Computed values

At the TPSS level, a 2D sheet of WMoS4 shows a VBM depth below vacuum of 5.85 eV.